Q: What does HSE06 on r²SCAN geometries give for a Zn atom (bonded to 4 O; 2.07 Å from the defect) at an O vacancy (charge +2; the missing O was bonded to 1 Ga and 3 Zn; nearest metals Zn at 2.1 Å, Zn at 2.1 Å, Ga at 2.1 Å, Zn at 2.3 Å and Ga at 3.1 Å) in amorphous InGaZnO4 (remark: such values missed their lab check; a learned potential made the glass; the sign means little, as η is near 1)?
A: The QCC C_Q for Zn-67 is -23.4 MHz.